Computed values

* BiIn₂Sn₂ [I4/mmm, no. 139]: r²SCAN+rVV10 (remark: metallic, and in good metals electrons carry most of the heat) bulk modulus divided by modulus of rigidity 6.20, longitudinal sound velocity vL 2.67 km s⁻¹, transverse wave speed cT 0.97 km s⁻¹, mean acoustic wave velocity 1.10 km s⁻¹, Debye temperature θD 109 K, minimum lattice thermal conductivity κ_min 0.28 W/m·K
* GaIn₂Mg₈ [Immm, no. 71]: r2SCAN (remark: metallic, and in good metals electrons carry most of the heat) bulk modulus divided by modulus of rigidity 2.27, longitudinal sound velocity vL 4.56 km s⁻¹, transverse wave speed cT 2.40 km s⁻¹, mean acoustic wave velocity 2.68 km s⁻¹, Debye temperature θD 285 K, minimum lattice thermal conductivity κ_min 0.66 W/m·K